Formula, Case, Theory, Remark, ΔE(9→3) for segregation between atomic layers (negative if favourable) [eV], Energy change on moving the solute from the ninth to the fifth atomic layer (negative if favourable) [eV], Subsurface segregation energy from the ninth to the seventh atomic plane (negative if favourable) [eV]
bare c(4×4)β-reconstructed GaAs(001) surface, "neutral Mg atom on Ga's site, surface supercell of 1.28 nm²", rev-vdW-DF2//r2SCAN+rVV10, r2SCAN+rVV10 missed its lab check; may include the trapping of the dopant's carrier, -0.19, 0.01, -0.02